Calculated properties

1. Ni7RhAs7Se8S(011) surface (P1): r2SCAN meta-GGA surface energy 0.5 J/m2
2. InAs3O9(11-23) surface (R-3m): r2SCAN+rVV10 surface energy 1.1 J/m2
3. Bi3Mn2SbSeS7(10-2) surface (P21/m): r2SCAN+rVV10 surface energy 0.5 J/m2
4. AgMnS2 (I-42d), (213) surface: r2SCAN meta-GGA surface energy 0.5 J/m2
5. NaBa3Cu5Ag(001) surface (P21/m): r2SCAN meta-GGA surface energy 0.3 J/m2
6. AgHF2(11-20) surface (P-6m2): r2SCAN meta-GGA surface energy 0.3 J/m2
7. BiIn3Te4 (I4/mmm), (101) surface: r2SCAN+rVV10 surface energy 0.4 J/m2
8. Na2HfTeO6 (P21/c), (112) surface: r2SCAN meta-GGA surface energy 1.5 J/m2
9. Nb6I13F(110) surface (C2221): r2SCAN+rVV10 surface energy 0.2 J/m2
10. Mg3ZnSe4(110) surface (P-43m): r2SCAN meta-GGA surface energy 0.5 J/m2
11. WMoTeSe3(01-13) surface (P3m1): r2SCAN meta-GGA (remark: may be polar) surface energy 0.8 J/m2
12. La2InGe2(301) surface (P4/mbm): r2SCAN meta-GGA surface energy 0.9 J/m2